First-principles data

CsFeO2(110) slab (space group Ima2, #46) by r²SCAN+U → surface energy 0.7 J/m2
HgCoF6 (space group Fm-3m), (210) surface by r²SCAN → surface energy 0.3 J/m2
NiBSb2 (space group P-4m2, #115) by r²SCAN+rVV10 (remark: the magnetic order is undecided) → net moment 0.0 μB/atom
Mo3Mn2C (space group P21) by r²SCAN → shear modulus 65 GPa, Young's modulus 165 GPa
TiTe (space group P63/mmc), j: 0.28, double counting: fixed, bands: r2scan, kelvin: 600 by r²SCAN+DMFT at 600 K with J = 0.28 eV and a fixed double counting → magnetic ions' share of the states at the poorer edge of the gap by DMFT, taken as 0 if there is no gap or a wide band sets it 0.00 %
Cu2Te (space group Pbcm, #57), non-spin-polarized by r²SCAN+rVV10 → energy of formation 0.0 eV/atom; vs experiment: Cu2Te (phase not stated): formation enthalpy = -10 kcal/mol (298 K)
MgIr2Zn5 (space group P4/mmm) by a learned potential, quasi-harmonic to first order, on a structure that the potential relaxed and DFT didn't → mean linear thermal expansion at 300 K by a learned potential 13.2 10⁻⁶/K, mean linear thermal expansion from 300 to 1000 K by a learned potential 13.7 10⁻⁶/K, mean Grüneisen parameter at 300 K by a learned potential 1.98, thermal pressure coefficient at 300 K by a learned potential 5.51 MPa/K, thermal expansion along a at 300 K by a learned potential 11.6 10⁻⁶/K, thermal expansion along b at 300 K by a learned potential 11.6 10⁻⁶/K
Nb3Mn3ZnSi2 (space group P-62c, #190) by r²SCAN+DMFT at 600 K with a fixed double counting → magnetic ions' share of the states at the poorer edge of the gap by DMFT, taken as 0 if there is no gap or a wide band sets it 0.00 %
Cs2SiAs2 (space group Ibam, #72) by r²SCAN → net moment 0.0 μB/atom
BiCo2GaO5 (space group P-1) by r²SCAN+U+rVV10 → density 7.40 g/cm³, energy above competing phases 78 meV/atom
Mn2Fe4O9 (space group C2/c, #15) by r²SCAN+U → largest atomic moment 3.87 μB, magnetisation 0.00 T, lead of parallel spins over the best other order -185 meV per magnetic atom
Fe3(OH)9·H2O (space group P2_1, #4) by r²SCAN+U+rVV10 → volume 8 Å³/atom
LaV3SiBi (space group Amm2, #38) by r²SCAN → density 7.09 g/cm³, energy above competing phases 170 meV/atom, cohesive energy 4.76 eV/atom, states at Fermi level 0.58 per eV per atom
chalcopyrite BeCN2 (space group I-42d), (110) surface by r²SCAN → surface energy 1.8 J/m2
CuCoVO4 (space group R3, #146) by r²SCAN+U+rVV10 (remark: the magnetic order is undecided) → net moment 0.0 μB/atom
Zn2ZrS4 (space group P3m1, #156) by r²SCAN+rVV10 → volume 21 Å³/atom
Ni4Co3V9B18N18Cl32 (space group P3m1, #156) by r²SCAN+rVV10 → bulk modulus 55 GPa
MnGa2Si3 (space group Cmmm, #65) by r²SCAN (remark: the magnetic order is undecided) → largest atomic moment 3.26 μB, magnetisation 0.00 T, size of the spin polarisation at Fermi level 0.00 %, lead of parallel spins over the best other order -17 meV per magnetic atom
In2MoO5 (space group Pnma) by r²SCAN+U → energy of formation -1.9 eV/atom
Cu3Zn2O5 (space group C2/m) by r²SCAN → density 6.68 g/cm³, energy above competing phases 78 meV/atom, cohesive energy 3.92 eV/atom
Co2Sb2Se5 (space group Pmn2_1, #31) by r²SCAN+rVV10 → net moment 0.0 μB/atom
SO2F2 (space group Fmm2) by r²SCAN+rVV10 → volume 14 Å³/atom
Tb3Cr3Te4 (space group R-3m, #166) by r²SCAN → density 7.80 g/cm³, energy above competing phases 405 meV/atom, states at Fermi level 0.47 per eV per atom
VSeF2 (space group Pmmn) by r²SCAN+U+rVV10 → net moment 0.0 μB/atom